DFT results

Compound  Symmetry  System  Theory  E_surf [J/m2]
LaZrSi  P4/nmm  (100) surface, 10.6 Å film  PET-MAD-S 1.6 (machine-learned potential)  1.4